Calculated properties

monoclinic TiNb2C3 (space group C2/m, #12) was studied in linear response in PBEsol, where its electron-phonon coupling λ equals 0.58.